First-principles data

HSE06 run on RuRh₄ [I4/m, No. 87], (001) facet, 3.8 Å thick layer finished: calculated VBM–CBM gap = 0.0 eV
r2SCAN run on Sc₂Rh₅CuB₂ [P4/mbm, No. 127], Li substitutional on Cu, sublattice concentration 1/4 finished: unit cell dimension a = 9.227 Å, c lattice constant = 3.037 Å, average distance from the dopant site to its 8 nearest neighbors = 2.601 Å, ΔV/V (per-atom volumes) = -0.100 %
PET-OMat-S (machine-learned potential) run on MgSc₂Ge₂ [P4/mbm, No. 127] (remark: without LO-TO splitting) finished: top zone-centre optical mode = 287 1/cm
PBEsol run on EuZn2Si2 [Fmmm] finished: calculated VBM–CBM gap = 0.0 eV